Computed values

Formula  Symmetry  Case  Theory  Remark  Result  measured
MnNi5  Cmmm  -  MACE-MPA-0 (machine-learned potential)  -  mean atomic volume 11.3 A^3/atom  -
InSn3  I4/mmm  -  DFT-PBEsol  -  Fermi-surface average of vF 12.28 10⁵ m/s; ħω_p (directional average) 9.736 eV; Drude plasma frequency for light polarized in the basal plane 9.424 eV; c-axis Drude plasma frequency 10.33 eV; ⟨ρλ⟩ (orientational average) 7.354 10⁻¹⁶ Ω m²; basal-plane ρλ 7.849 10⁻¹⁶ Ω m²  -
TiIn3  I4/mmm  -  OFR2  -  D(E) averaged from about 0.2 eV below to about 0.2 eV above EF 0.508 states/eV per atom; Fermi-surface average of vF 4.545 10⁵ m/s  -
Sn3SiGe4  Cm  at 2 GPa  DFT (r2SCAN)  -  frequency of the lowest Γ-point optical mode (negative values denote imaginary frequencies) 33.92 1/cm  -
Ti4WNi3  P4/mmm  -  DFT (r2SCAN)  -  frequency of the lowest Γ-point optical mode (negative values denote imaginary frequencies) 66.86 1/cm  -
ZrRuNiMg  F-43m  -  BEEF-vdW  without LO-TO splitting  top zone-centre optical mode 291 1/cm  -
K2HfF4BrCl  Cm  -  DFT-PBEsol  -  static k value 7.7  -
Ag10PtAu  Fmmm  +3% equibiaxial strain in (100)  DFT-PBEsol  doubtful  E_strain 17.35 meV/atom  -
Cs2SbOF5  I4mm  -  HSEsol  -  computed band-gap energy 4.98 eV  -
Zr8Sn3Ge  P422  -  DFT-PBEsol  -  C33 215.9 GPa; C44 94.85 GPa; ν_VRH 0.239; polycrystalline longitudinal sound velocity 5.324 km/s; shear sound speed (polycrystalline) 3.120 km/s; θD from elastic constants 370.1 K  -
Sr2WO5  C2/c  -1.2% biaxial strain in the (001) plane  hybrid DFT (HSE06)  -  longest W–neighbour distance in the first coordination sphere 1.966 Å; lattice strain perpendicular to the (001) planes 0.590 %  -
MnRhF6  R-3  cell parameters taken from CoRhF6  PET-OMat-S (machine-learned potential)  -  frequency of the lowest Γ-point optical mode (negative values denote imaginary frequencies) 124.9 1/cm  -
SiO2  P21/c  -2.4% biaxial strain in the (001) plane  hybrid DFT (HSE06)  -  computed band-gap energy 7.64 eV  unstrained SiO2 (amorphous): band gap = 8.9 eV (approximate)
Al2B3N5  I-4m2  at 8 GPa  hybrid DFT (HSE06)  -  computed smallest direct gap 4.638 eV  -
carborundum (SiC)  Imm2  -  AFQMC  -  cohesion energy 5.945 eV atom⁻¹  SiC (phase not stated): cohesive energy = 6.34 eV per atom
SbAl3As4  P3m1  -  DFT-PBEsol  -  mean atomic volume 25.2 A^3/atom  -
B2SiGe3P2  C2  -  hybrid DFT (HSE06)  -  average distance from Si to its 2 nearest neighbors 2.019 Å; average distance from Ge to its 2 nearest neighbors 2.079 Å  -
InYCu4  F-43m  -  MACE-MPA-0 (machine-learned potential)  -  frequency of the lowest Γ-point optical mode (negative values denote imaginary frequencies) 96.32 1/cm  -
TiNbWAl  Cmm2  -  DFT-PBEsol  -  D(E) averaged from about 0.4 eV below to about 0.4 eV above EF 0.577 states/eV per atom  -
AgH4MoNS4  I-4  -  r²SCAN+D3(BJ)  -  mean atomic volume 16.3 A^3/atom  -
V6IrAu  Pm-3  -  optB88-vdW  doubtful: it includes the strain energy of another functional's geometry  ΔHf -0.27 eV atom⁻¹  -
TaSi2  P4/nmm  -  DFT (r2SCAN)  -  volumetric mass density 8.549 g/cc; average nearest-neighbor distance ⟨dNN⟩ 2.567 Å; a 3.375 Å; lattice constant c 8.085 Å; first-shell ⟨d⟩ at the Si site 2.628 Å  TaSi2 (hexagonal, P6222): density = 9.14 g/cm³ (theoretical density)
Cs2K2ZnP2  R-3m  biaxially strained by +1.5% in the (11-20) plane, cell otherwise fixed  DFT (r2SCAN)  without LO-TO splitting  top zone-centre optical mode 405 1/cm  -
B2NP  Pmn21  -  optPBE-vdW  -  mean atomic volume 8.8 A^3/atom  -
Fr2CdTe2  Ibam  -  r²SCAN+SOC  -  mean atomic volume 48.1 A^3/atom  -
Ba3Sr3As2PBr3  Cm  +1.2% equibiaxial strain in (010)  N12-SX  -  computed band-gap energy 2.06 eV  -
Rb4SeTe  P4/mmm  -  DFT (r2SCAN)  without LO-TO splitting  top zone-centre optical mode 97 1/cm  -
Nb2PdSi2  Immm  -  HSE12s  -  mean atomic volume 15.0 A^3/atom  -
Zn4STe3  P3m1  -  PBEsol+U  -  computed band-gap energy 0.60 eV  -
Cu2GaBTe4  I-4  under uniaxial strain of -0.5% in the [100] direction  DFT-PBEsol  -  E_strain 0.113 meV/atom; σ (uniaxial, tension positive) -0.303 GPa  -
TaAl  P63/mmc  -  hybrid DFT (HSE06)  -  computed band-gap energy 0.00 eV  TaAl (phase not stated): band gap = 0 eV (metallic, no gap)
TaIr3Al2  P4/mmm  -  DFT (LDA)  -  mean atomic volume 13.8 A^3/atom  -